Calculated properties

We ran HSE06 on an N vacancy with added S near the interface of SiO2 on Si3N4 (1.1 Å into the a-SiO₂ from interface 1) (remark: one site in one model) and found that its net spin magnetic moment in charge state +1 is 0.00 μB, its shortest bond length of the S atom, to Si, charge state +1 is 2.137 Å and its IAO atomic charge of S for the defect in charge state +1 is -0.29 e.
We ran HSE06 on defect complex of an oxygen vacancy and an added fluorine atom near the a-Al₂O₃/a-In₃GaZn₂O₈ heterointerface (2.6 Å into the a-In₃GaZn₂O₈ from interface 1) (remark: one site in one model) and found that its net spin magnetic moment in charge state +1 is 0.00 μB, its shortest bond length of the F atom, to In, charge state +1 is 2.112 Å and its IAO atomic charge of F for the defect in charge state +1 is -0.54 e.
We ran HSE06 on a Ga dangling bond (backed by three N) with Si in place of the Ga near the interface of SiO2 on the polar faces of Al0.25Ga0.75N (0.6 Å into the Al0.25Ga0.75N from interface 1, the metal face, (0001), of Al0.25Ga0.75N against SiO2) (remark: one site in one model; the defect moves or rebonds away from this site) and found that its net spin magnetic moment in charge state -2 is 0.00 μB, its shortest bond length of the Si atom, to N, charge state -2 is 1.788 Å and its IAO atomic charge of Si for the defect in charge state -2 is 0.70 e.
We ran HSE06 on the C_Si–H complex near the interface between SiO₂ and the polar faces of 4H-SiC (in the 4H-SiC, 3.2 Å away from interface 1 with SiO₂, Si face (0001)) (remark: one site in one model; the passivant doesn't stay bonded at the defect) and found that its net spin magnetic moment in charge state 0 is 1 μB and its largest atomic Hirshfeld spin population, on C, charge state 0 is 0.48 μB.
We ran HSE06 on O vacancy close to the Al₀.₂₅Ga₀.₇₅N(0001)/Al₂O₃ interface (2.9 Å into amorphous Al₂O₃ from interface 2 (N face, (000-1), of Al₀.₂₅Ga₀.₇₅N), site bonded to 3 Al) (remark: one site in one model) and found that its net spin magnetic moment in charge state +1 is 1 μB, its minimum Al–Al distance across the vacancy (q = +1) is 2.83 Å and its largest atomic Hirshfeld spin population, on Al, charge state +1 is 0.33 μB.
When C_N in free-standing monolayer h-BN is calculated with HSE06 (remark: such sites, shapes and spins missed their lab check), the net spin polarization N_↑ − N_↓ in the +1 charge state is 0.0 μB, the nearest-neighbor C–B distance in charge state +1 is 1.53 Å, the Bader charge of the C atom in charge state +1 is -1.89 e, the net spin polarization N_↑ − N_↓ in the 0 charge state is 1 μB, the nearest-neighbor C–B distance in charge state 0 is 1.51 Å and the Bader charge of the C atom in charge state 0 is -2.13 e.
When V_O + 2 F near the a-Al₂O₃/a-InGaZn₄O₇ interface (0.2 Å into the a-InGaZn₄O₇ from interface 2) is calculated with HSE06 (remark: one site in one model), the net spin magnetic moment in charge state 0 is 0.00 μB.
We ran HSE06 on interstitial hydrogen near the interface of a HfO₂/SiO₂ stack on Si₀.₇₅Ge₀.₂₅(001) strained to the Si lattice (bottom (001) Si₀.₇₅Ge₀.₂₅/SiO₂ interface #4, site 6.6 Å into Si₀.₇₅Ge₀.₂₅, 2-fold coordinated to Si at q = +1, 1-fold to Si at q = -1) (remark: one site in one model) and found that its net spin magnetic moment in charge state -1 is 0.00 μB, its shortest bond length of the H atom, to Si, charge state -1 is 1.625 Å and its IAO atomic charge of H for the defect in charge state -1 is -0.22 e.
We ran HSE06 on W-substitutional Y in freestanding ML 2H-WS₂ (remark: such sites, shapes and spins missed their lab check) and found that its net spin polarization N_↑ − N_↓ in the +1 charge state is 2 μB, its nearest-neighbor Y–S distance in charge state +1 is 2.61 Å, its Bader charge of the Y atom in charge state +1 is 1.80 e, its net spin polarization N_↑ − N_↓ in the 0 charge state is 1 μB, its nearest-neighbor Y–S distance in charge state 0 is 2.61 Å and its Bader charge of the Y atom in charge state 0 is 1.78 e.
When Bi adatom on freestanding monolayer 1T-SnSe₂ is calculated with HSE06 (remark: a carrier spreads over the cell; such sites, shapes and spins missed their lab check), the net spin polarization N_↑ − N_↓ in the 0 charge state is 1 μB, the nearest-neighbor Bi–Se distance in charge state 0 is 2.79 Å, the vertical distance of Bi above the outermost atomic plane, charge 0 is 0.77 Å and the Bader charge of the Bi atom in charge state 0 is 0.84 e.
When K adatom on free-standing monolayer 2H-MoS₂ is calculated with HSE06 (remark: such sites, shapes and spins missed their lab check), the net spin polarization N_↑ − N_↓ in the +1 charge state is 0.0 μB, the nearest-neighbor K–S distance in charge state +1 is 3.25 Å, the vertical distance of K above the outermost atomic plane, charge +1 is 2.68 Å and the Bader charge of the K atom in charge state +1 is 0.93 e.
When extra H atom at an interstitial site near the amorphous Al₂O₃/amorphous InGaZnO₄ interface (host a-InGaZnO₄, depth from interface 2: 6.5 Å, bonded neighbors: 1 O at q = +1, 2 Zn at q = -1) is calculated with HSE06 (remark: one site in one model), the net spin magnetic moment in charge state +1 is 0.00 μB, the shortest bond length of the H atom, to O, charge state +1 is 0.984 Å and the IAO atomic charge of H for the defect in charge state +1 is 0.38 e.
When an O vacancy with added 2 H near the interface of orthorhombic Hf0.5Zr0.5O2(100) on amorphous SiO2 (located 0.3 Å inside the orthorhombic Hf₀.₅Zr₀.₅O₂ layer from interface 1) is calculated with HSE06 (remark: one site in one model), the net spin magnetic moment in charge state -1 is 1 μB and the largest atomic Hirshfeld spin population, on Zr, charge state -1 is 0.49 μB.
We ran HSE06 on defect complex of an oxygen vacancy and an added nitrogen atom near the a-SiO₂/a-InGaZnO₄ heterointerface (6.4 Å into the a-InGaZnO₄ from interface 1) (remark: one site in one model) and found that its net spin magnetic moment in charge state +3 is 0.00 μB, its shortest bond length of the N atom, to O, charge state +3 is 1.399 Å and its IAO atomic charge of N for the defect in charge state +3 is -0.23 e.
When Cl_S in a puckered GeS single layer without substrate is calculated with HSE06 (remark: the same atoms are lower as another defect; such sites, shapes and spins missed their lab check), the net spin polarization N_↑ − N_↓ in the +1 charge state is 0.0 μB, the nearest-neighbor Cl–Ge distance in charge state +1 is 2.60 Å, the Bader charge of the Cl atom in charge state +1 is -0.62 e, the net spin polarization N_↑ − N_↓ in the 0 charge state is 1 μB, the nearest-neighbor Cl–Ge distance in charge state 0 is 2.28 Å and the Bader charge of the Cl atom in charge state 0 is -0.64 e.
We ran HSE06 on Si_3≡Si• + Cl near the Al₂O₃/Si(001) interface (0.9 Å below the upper Al₂O₃/Si(001) interface (interface 1), in the Si) (remark: one site in one model; the passivant also bonds to other atoms) and found that its net spin magnetic moment in charge state 0 is 0.00 μB, its shortest bond length of the Cl atom, to Si, charge state 0 is 2.094 Å and its IAO atomic charge of Cl for the defect in charge state 0 is -0.12 e.
We ran HSE06 on an N vacancy near the heterointerface of Al₀.₂₅Ga₀.₇₅N grown pseudomorphically on GaN(0001) (GaN side of interface 2, the N-face (000-1) of GaN facing Al₀.₂₅Ga₀.₇₅N, 3.6 Å in, 4 Ga neighbours) (remark: one site in one model) and found that its net spin magnetic moment in charge state +2 is 1 μB, its minimum Ga–Ga distance across the vacancy (q = +2) is 3.51 Å and its largest atomic Hirshfeld spin population, on Ga, charge state +2 is 0.15 μB.
We ran HSE06 on an O vacancy with added N near the interface of amorphous HfO2 on amorphous In2O3 (2.4 Å into the amorphous In2O3 from interface 1) (remark: one site in one model) and found that its net spin magnetic moment in charge state +2 is 1 μB, its shortest bond length of the N atom, to O, charge state +2 is 1.344 Å, its IAO atomic charge of N for the defect in charge state +2 is -0.33 e and its largest atomic Hirshfeld spin population, on N, charge state +2 is 0.55 μB.
We ran HSE06 on Ge_3≡Ge• + Cl near the Al₂O₃/Ge(001) interface (0.5 Å inside the Ge from interface 2, where its bottom (001) surface meets Al₂O₃) (remark: one site in one model) and found that its net spin magnetic moment in charge state 0 is 0.00 μB, its shortest bond length of the Cl atom, to Ge, charge state 0 is 2.156 Å and its IAO atomic charge of Cl for the defect in charge state 0 is -0.16 e.
We ran HSE06 on a C dangling bond (backed by three Si) with N in place of the C near the interface of Al2O3 on 4H-SiC(0001) (in the 4H-SiC, 1.1 Å away from interface 2 with Al₂O₃, C face (000-1)) (remark: one site in one model) and found that its net spin magnetic moment in charge state 0 is 0.00 μB, its shortest bond length of the N atom, to Si, charge state 0 is 1.771 Å and its IAO atomic charge of N for the defect in charge state 0 is -1.03 e.
We ran HSE06-D3(BJ) on r2SCAN+rVV10 geometries on an individual O₂ molecule on an unsupported graphene monolayer containing a single-ring six-vacancy cluster with 6 N_C substitutions on its rim (at the TS for diffusion through the layer) and found that its total magnetic moment μ_tot (spin contribution) is 2 μB.
We ran HSE06 on extra H atom at an interstitial site near the amorphous HfO₂/amorphous In₃GaZn₂O₈ interface (depth of 3.0 Å in amorphous In₃GaZn₂O₈ from interface 1, 1 O neighbor(s) in charge state +1, 2 O neighbor(s) in charge state -1) (remark: one site in one model) and found that its net spin magnetic moment in charge state 0 is 1 μB, its IAO atomic charge of H for the defect in charge state 0 is 0.05 e and its largest atomic Hirshfeld spin population, on H, charge state 0 is 0.60 μB.
When Fe_i (intralayer) in free-standing monolayer 2H-MoTe₂ is calculated with HSE06 (remark: such sites, shapes and spins missed their lab check), the net spin polarization N_↑ − N_↓ in the +2 charge state is 2 μB, the nearest-neighbor Fe–Mo distance in charge state +2 is 2.40 Å, the Bader charge of the Fe atom in charge state +2 is 0.26 e, the net spin polarization N_↑ − N_↓ in the +1 charge state is 3 μB, the nearest-neighbor Fe–Mo distance in charge state +1 is 2.37 Å and the Bader charge of the Fe atom in charge state +1 is 0.25 e.
When a pristine freestanding hexagonal SiO₂ bilayer with one NO molecule on it (in its physisorption well on the way in) is calculated with rev-vdW-DF2 on r2SCAN+rVV10 geometries, the total magnetic moment μ_tot (spin contribution) is 1 μB.